DFT results

## bare Ru(0001), reaction Ru(chd)(CO)3 → Ru(chd)(CO)2* + CO* (Ru(chd)(CO)3 = tricarbonyl(1,3-cyclohexadiene)ruthenium) at a full inhibitor layer of bis(dimethylamino)dimethylsilane (bound by SiMe2(NMe2)2 → SiC6H17N2* + ½ H2; 1.9 per nm²), less one molecule per cell,, 1.57 nm² cell, gas at 10 Pa
transition-state theory on rev-vdW-DF2//r2SCAN+rVV10 results
remark: not checked against measurements; an unconfirmed saddle; with estimated vibrations
Arrhenius activation energy for reaction from the adsorbed state (250 °C): 0.06 eV
base-10 logarithm of the unimolecular rate constant from the adsorbed state in s⁻¹ at 250 °C: 12.5
log10 of the backward rate constant (s⁻¹) at 250 °C: 9.7
lg(rf / s⁻¹) per site, reverse reaction excluded, T = 250 °C: 4.2